Computed values

According to r²SCAN-D4/SMD//B3LYP-D4, the GeH2(GeH3)–OH + HF reaction in water (Ge–O cleavage, cluster model of Ge) (3 additional explicit water molecules, 1 M etchant, associative mechanism) (remark: this method missed its lab check) has a ΔG‡(25 °C, largest rise from reactants or any earlier minimum) of 53.7 kJ mol⁻¹ and a log10 k (Eyring, per bond, k in s⁻¹, 25 °C, 1 M etchant) of 3.4. At the PBE0-D3(BJ)/SMD//B3LYP-D4 level, the aqueous cleavage of the Si-H bond of Si(NH2)3-H (a cluster model of hydrogen-rich nitride or polysilazane) by water (neat H₂O, 3 added explicit H₂O, associative route other than the lowest-lying one located) (remark: this method missed its lab check) shows a ΔG‡(25 °C, largest rise from reactants or any earlier minimum) of 95.3 kJ mol⁻¹. According to ωB97M-V/SMD//B3LYP-D4, the reaction of the OH⁻ anion with Si(NH2)3–N(CH3)2 (model compound for SiCN) that cleaves the Si–N linkage in water (3 additional explicit water molecules, 1 M etchant, associative mechanism) (remark: this method missed its lab check; ωB97M-V's Si-N barriers are far below those from measured etch rates) has a ΔG‡(25 °C, largest rise from reactants or any earlier minimum) of 67.1 kJ mol⁻¹, a log10 k (Eyring, per bond, k in s⁻¹, 25 °C, 1 M etchant) of 1.0 and a log10 of the dilute-limit bimolecular TST rate constant per bond in M⁻¹ s⁻¹ at 25 °C of 1.0. At the DLPNO-CCSD(T)/CBS//B3LYP-D4 plus ωB97M-V/SMD solvation level, aqueous Si–F bond cleavage in Si(OH)F2-F by H2O with the assistance of HF (plus 3 explicit H2O, etchant conc. 1 M, proceeding associatively on a path other than the lowest found) (remark: this method missed its lab check) shows a ΔG‡(25 °C, largest rise from reactants or any earlier minimum) of 74.0 kJ mol⁻¹. According to DLPNO-CCSD(T)/CBS//B3LYP-D4 plus ωB97M-V/SMD solvation, the aqueous cleavage of the Si-O bond of Si(OH)F2-OSiH3 (a cluster model of SiO2) by F⁻ (2 further explicit waters, etchant at 1 mol/L, associative path) (remark: this method missed its lab check) has a ΔG‡(25 °C, largest rise from reactants or any earlier minimum) of 86.9 kJ mol⁻¹ and a log10 k (Eyring, per bond, k in s⁻¹, 25 °C, 1 M etchant) of -2.4. According to LC-ωPBE-D3(BJ)/SMD//B3LYP-D4, the aqueous cleavage of the Si-N bond of Si(OH)3-NH2 (a cluster model of silicon nitride) by H3PO4 (4 further explicit waters, etchant at 1 mol/L, associative path) (remark: this method missed its lab check; ωB97M-V's Si-N barriers are far below those from measured etch rates) has a ΔG‡(25 °C, largest rise from reactants or any earlier minimum) of 27.4 kJ mol⁻¹ and a log10 k (Eyring, per bond, k in s⁻¹, 25 °C, 1 M etchant) of 8.0. At the LC-ωPBE-D3(BJ)/SMD//B3LYP-D4 level, the aqueous cleavage of the Si-N bond of Si(NH2)3-NH2 (a cluster model of silicon nitride) by H2PO4⁻ (3 further explicit waters, etchant at 1 mol/L, an alternative to the lowest path found, associative path) (remark: this method missed its lab check; ωB97M-V's Si-N barriers are far below those from measured etch rates) shows a ΔG‡(25 °C, largest rise from reactants or any earlier minimum) of 37.6 kJ mol⁻¹. At the ωB97M-V/SMD//B3LYP-D4 level, the aqueous reaction in which H2O2 oxidizes SiHF2-H at its Si–H bond (explicit solvation by 3 extra waters, 1 molar etchant, oxidation in more than one elementary step) (remark: this method missed its lab check) shows a ΔG‡(25 °C, largest rise from reactants or any earlier minimum) of 84.7 kJ mol⁻¹, a log10 k (Eyring, per bond, k in s⁻¹, 25 °C, 1 M etchant) of -2.1 and a log10 of the dilute-limit bimolecular TST rate constant per bond in M⁻¹ s⁻¹ at 25 °C of -2.1. According to LC-ωPBE-D3(BJ)/SMD//B3LYP-D4, Si nitride Si-N scission by H3PO4 (Si(NHSiH3)F2-NHSiH3 cluster, aqueous phase) (3 additional explicit water molecules, 1 M etchant, associative mechanism) (remark: this method missed its lab check; ωB97M-V's Si-N barriers are far below those from measured etch rates) has a ΔG‡(25 °C, largest rise from reactants or any earlier minimum) of 35.5 kJ mol⁻¹ and a log10 k (Eyring, per bond, k in s⁻¹, 25 °C, 1 M etchant) of 6.6. At the r²SCAN-D4/SMD//B3LYP-D4 level, the aqueous cleavage of the Si-O bond of Si(OSiH3)3-OH (a cluster model of SiO2) by F⁻ with NH4⁺ (3 further explicit waters, etchant at 1 mol/L, its parts already together, associative path) (remark: this method missed its lab check) shows a ΔG‡(25 °C, largest rise from reactants or any earlier minimum) of 66.1 kJ mol⁻¹ and a common logarithm of the transition-state theory (TST) rate per bond per second with 1 molar pre-associated etchant at 25 °C of 1.2. At the ωB97M-V/C-PCM//B3LYP-D4 level, SiH2(GeH3)–GeH3 + H2O (aqueous Si–Ge cleavage assisted by NH3, SiGe cluster model) (plus 3 explicit H2O, etchant conc. 1 M, proceeding associatively on a path other than the lowest found) (remark: this method missed its lab check; rough, as a constrained structure stands in for a saddle; ωB97M-V's barriers for Ge and SiGe are far above those from measured etch rates) shows a ΔG‡(25 °C, largest rise from reactants or any earlier minimum) of 79.8 kJ mol⁻¹. According to r²SCAN-D4/SMD//B3LYP-D4, Si–N bond scission by aqueous HF in the presence of H3O⁺ for the SiH(NH2)2–NHSiH3 cluster model of H-rich SiN_x or polysilazane (3 further explicit waters, etchant at 1 mol/L, its parts already together, a second alternative to the lowest path found, associative path) (remark: this method missed its lab check; ωB97M-V's Si-N barriers are far below those from measured etch rates) has a ΔG‡(25 °C, largest rise from reactants or any earlier minimum) of 30.4 kJ mol⁻¹.